According to r²SCAN, W3Mo5 (Pmm2) has an absorptive part of the interband relative permittivity at 0.5 eV of 22, an absorptive part of the interband relative permittivity at 0.75 eV of 24, an absorptive part of the interband relative permittivity at 1 eV of 21, an absorptive part of the interband relative permittivity at 1.25 eV of 19, an absorptive part of the interband relative permittivity at 1.5 eV of 21 and an absorptive part of the interband relative permittivity at 2 eV of 29.